Within MACE-MPA-0 (machine-learned potential), Cu5Ge (C2/m, #12) ((100) biaxial strain, ε = -3.6%) is found to have an energy relative to the unstrained cell of 20.78 meV/atom and a mean in-plane stress, positive in tension of -7.491 GPa.